DFT results

crystal & symmetry & theory & remark & result \\
\hline
pyrochlore dysprosium dititanate & - & HSE06 & 4f levels left out & calculated band gap E_g 4.50 eV \\
In2SbTe & P4/mmm & r2SCAN+rVV10 & - & mean atomic volume 28.5 Å^3/atom \\